When CH3F on the hydroxylated (-111) facet of monoclinic-phase HfO2 bearing both terminal (2.3 nm⁻²) and bridging (2.3 nm⁻²) OH (adsorbed without dissociation, 0.76/nm²) is calculated with RPBE-D3//r²SCAN+rVV10 (remark: not checked against measurements), the adsorption energy, negative when adsorption is favourable is -0.53 eV. We ran rev-vdW-DF2 on Br in place of one Co atom 3.0 Å below the Co/Si-terminated CoSi(100) surface (remark: metastable, as a structure with a displaced host atom lies over 1 eV lower) and found that its Br z-coordinate relative to the top atoms of the clean slab (positive towards vacuum) is -2.45 Å, its Δr(Br) relative to the lattice site is 0.75 Å, its nearest-neighbor Br–Co distance is 2.33 Å, its nearest-neighbor Br–Si distance is 2.43 Å, its Br Bader charge is -0.54 e and its greatest distance moved by a host atom is 0.92 Å.